With AM05, we obtain for pyrite-type GeN$_{2}$ (space group Pa$\bar{3}$, #205) a calculated largest spacing between adjacent energy levels near the Fermi level of 2.482 eV and a calculated energy gap between occupied and unoccupied states of 2.482 eV.
Calculations on the (010) face of CoRu$_{2}$Mn$_{3}$As$_{3}$ (space group Amm2, #38) (11.0 Å thick layer) with r2SCAN yield a near-Fermi-level density of states (DOS, window half-width ≈ 0.2 eV) of 0.393 states/eV per atom, a spin polarization near E$_{F}$ of 5.79 % and a highest spin magnetic moment among all atomic sites of 4.075 μB.